DFT results

CoV3O8 in Iba2
functional: HSE06
calculated bandgap: 3.0 eV

Rb3Ca2CuCl9 in C2/m
functional: HSE06
calculated bandgap: 2.6 eV